formula  system  functional  remark  lg(D / cm² s⁻¹) at 100 °C, Fermi level at EC, with trapping at charge 0  lg(D / cm² s⁻¹) at 200 °C, Fermi level at EC, with trapping at charge 0  lg(D / cm² s⁻¹) at 300 °C, Fermi level at EC, with trapping at charge 0  lg(D / cm² s⁻¹) at 400 °C, Fermi level at EC, with trapping at charge 0
low-density a-InGaZnO4 containing one V_O, ρ = 5.24 g cm⁻³  N = 168 atoms, sample 7  r2SCAN + transition-state theory  a learned potential made the glass; not checked against measurements; corrected for the glass's own relaxation; a lower path may be missing  -20.3  -16.1  -13.3  -11.4